(101)-oriented α-cristobalite SiO2 with a single-silanol surface concentration of 4.9 × 10¹⁴ cm⁻², C atom (in C10H28GeO2SbSi2; bonded to 2 H, O and C; one of 2 alike) of the adsorbed product of the step O-Ge(OEt)3* + Sb(SiMe3)3 → O-Ge(OEt)2(Sb(SiMe3)2)* + SiMe3(OEt) (earlier: Ge(OEt)4 binds at O-H and loses OEt as EtOH), coverage 0.61 per nm² by r2SCAN+rVV10 (remark: the product may have lower forms) => shortest C–H bond 1.09 Å, length of the longest carbon–hydrogen bond 1.10 Å, interatomic distance between bonded C and O atoms 1.44 Å, C–C bond length 1.51 Å, height z (z = 0 at the top heavy atom of the adsorbate-free surface) 2.2 Å
hydroxylated (0001) slab of hexagonal La2O3 (OH coverage: 10.0 nm⁻²), C atom (in C7H11NZr; bonded to 3 H and N; one of 2 alike) of the adsorbed product of the step O-H* + O-Zr(C5H5)(NMe2)2* → (O)2Zr(C5H5)(NMe2)* + HNMe2 (earlier: ZrCp(NMe2)3 binds at O-H and loses NMe2 as HNMe2), coverage 0.83 per nm² by r2SCAN+rVV10 (remark: one of several forms of this termination; the surface is metastable, as it has a lower form; the product may have lower forms) => shortest C–H bond 1.09 Å, length of the longest carbon–hydrogen bond 1.11 Å, interatomic distance between bonded C and N atoms 1.45 Å, height z (z = 0 at the top heavy atom of the adsorbate-free surface) 2.1 Å